Simulation summary

TaIr2Ga (I4/mmm) was studied in PBEsol, where its product of resistivity and electron mean free path, averaged over directions equals 26.80 10⁻¹⁶ Ω m², its basal-plane resistivity scaling figure of merit (ρ0λ) equals 45.71 10⁻¹⁶ Ω m², its out-of-plane (c-axis) ρλ product equals 14.66 10⁻¹⁶ Ω m², its Voigt-Reuss-Hill Poisson ratio ν_VRH equals 0.356, its polycrystalline longitudinal sound velocity equals 4.726 km/s and its aggregate shear-wave velocity VS equals 2.232 km/s.

Within PBEsol, Sc3C (R-3m) is found to have a product of resistivity and electron mean free path, averaged over directions of 19.11 10⁻¹⁶ Ω m², a basal-plane resistivity scaling figure of merit (ρ0λ) of 17.25 10⁻¹⁶ Ω m², an out-of-plane (c-axis) ρλ product of 24.35 10⁻¹⁶ Ω m² and a Voigt-Reuss-Hill Poisson ratio ν_VRH of 0.343.

SrPtZn2 (R-3m) was studied in PBEsol, where its product of resistivity and electron mean free path, averaged over directions equals 13.32 10⁻¹⁶ Ω m², its basal-plane resistivity scaling figure of merit (ρ0λ) equals 10.30 10⁻¹⁶ Ω m², its out-of-plane (c-axis) ρλ product equals 32.24 10⁻¹⁶ Ω m², its Voigt-Reuss-Hill Poisson ratio ν_VRH equals 0.346, its polycrystalline longitudinal sound velocity equals 3.448 km/s and its aggregate shear-wave velocity VS equals 1.674 km/s.

BaCaCuIn (R3m) was studied in PBEsol, where its product of resistivity and electron mean free path, averaged over directions equals 25.78 10⁻¹⁶ Ω m², its basal-plane resistivity scaling figure of merit (ρ0λ) equals 22.77 10⁻¹⁶ Ω m², its out-of-plane (c-axis) ρλ product equals 35.07 10⁻¹⁶ Ω m², its Voigt-Reuss-Hill Poisson ratio ν_VRH equals 0.276, its polycrystalline longitudinal sound velocity equals 2.742 km/s and its aggregate shear-wave velocity VS equals 1.524 km/s.